Computed values

Compound  Space group  Case  Theory  Remark  net spin magnetisation per cell [Bohr magnetons]  Largest local magnetic moment (spin contribution) [Bohr magnetons]
moissanite-6H (silicon carbide)  -  Au incorporated on the Si sublattice (Au_{Si}) (site 3 of 3), 1 out of 24  LDA  doubtful: the moment doesn't fit the electron count, so bands are partly filled on this k-mesh  0.778  0.146
TeO3  P6322  neutral Te vacancy, 48-atom cell  r2SCAN  -  6  0.814